DFT results

According to PBEsol ΔSCF on r2SCAN geometries, substitutional Hf on the Zr site paired with substitutional Nb on the Zr site in monoclinic zirconium(IV) oxide (space group P21/c) (charge +1, atom: Nb with 7 O at 1.92 to 2.28 Å, part of the defect) (remark: such values missed their lab check, which had only other elements) has a Nb 3d binding energy minus that of niobium substituting for zirconium in charge state +1 of -0.01 eV.